First-principles data

At the r2SCAN level, Hf3W2Tc4Zn [R3m, No. 160] shows a density of 13.36 g/cm³, an energy above competing phases of 157 meV/atom, a cohesive energy of 6.38 eV/atom and a states at Fermi level of 0.75 per eV per atom.
According to r2SCAN, ZrW2B6 [R-3m, No. 166] has a density of 10.20 g/cm³, a cohesive energy of 7.08 eV/atom and a states at Fermi level of 0.26 per eV per atom.
At the r²SCAN+rVV10 level, Cu2Sn3SiN4 [Pm] shows a density of 4.92 g/cm³, an energy above competing phases of 168 meV/atom, a cohesive energy of 4.43 eV/atom and a states at Fermi level of 0.19 per eV per atom.
According to r2SCAN, Ba4CuO4 [R-3m] has a density of 5.10 g/cm³, an energy above competing phases of 221 meV/atom, a cohesive energy of 4.83 eV/atom and a states at Fermi level of 0.21 per eV per atom.
According to r2SCAN, La3AuO6 [P-1, No. 2] (no spin) has a density of 6.98 g/cm³ and a cohesive energy of 6.06 eV/atom.
According to r2SCAN, chromium nitride (CrN) [F-43m, No. 216] has a density of 5.18 g/cm³, an energy above competing phases of 194 meV/atom, a cohesive energy of 4.81 eV/atom and a states at Fermi level of 0.31 per eV per atom. Measurements on CrN (B1, Fm-3m) find a density of 6.1 g/cm³ (X-ray density). Measurements on CrN (NaCl type, Fm-3m) find a cohesive energy of 5.14 eV per atom.
According to r2SCAN, Fe7Co3Al10 [P2/m, No. 10] has a density of 5.71 g/cm³, an energy above competing phases of 40 meV/atom, a cohesive energy of 4.43 eV/atom and a states at Fermi level of 0.21 per eV per atom.
According to r2SCAN, MnN2 [Pa-3] has a density of 5.35 g/cm³, an energy above competing phases of 208 meV/atom, a cohesive energy of 4.46 eV/atom and a states at Fermi level of 0.03 per eV per atom.
At the r²SCAN+rVV10 level, Ba2Ta4Se3S5 [Pmc2_1, No. 26] shows a density of 7.29 g/cm³, an energy above competing phases of 27 meV/atom and a cohesive energy of 5.90 eV/atom.
According to r²SCAN+rVV10, rhodium diantimonide (RhSb2) [Pnnm, No. 58] has a density of 8.73 g/cm³, a cohesive energy of 4.29 eV/atom and a states at Fermi level of 0.221 per eV per atom. When RhSb2 (P21/c) is measured, the density is 8.85 g/cm³.
At the r2SCAN level, Cu4MoO5 [P4_2nm, No. 102] shows a density of 5.48 g/cm³, an energy above competing phases of 42 meV/atom and a cohesive energy of 4.64 eV/atom.
According to r2SCAN, V2Cr2GaAl [P3m1, No. 156] has a density of 5.92 g/cm³, an energy above competing phases of 38 meV/atom, a cohesive energy of 3.98 eV/atom and a states at Fermi level of 0.37 per eV per atom.
At the r²SCAN+rVV10 level, ZrSiSe4 [C2/m, No. 12] shows a density of 4.59 g/cm³, an energy above competing phases of 58 meV/atom and a cohesive energy of 4.58 eV/atom.
At the r2SCAN level, TlRuO4 [I41/a] shows a density of 5.97 g/cm³, an energy above competing phases of 95 meV/atom, a cohesive energy of 4.15 eV/atom and a states at Fermi level of 0.34 per eV per atom.
At the r2SCAN level, Ga7C [Cm, No. 8] shows a density of 5.57 g/cm³, an energy above competing phases of 40 meV/atom, a cohesive energy of 3.40 eV/atom and a states at Fermi level of 0.17 per eV per atom.
According to r²SCAN+rVV10, MgSc2TaS6 [Imma, No. 74] has a density of 3.84 g/cm³, an energy above competing phases of 45 meV/atom and a cohesive energy of 5.47 eV/atom.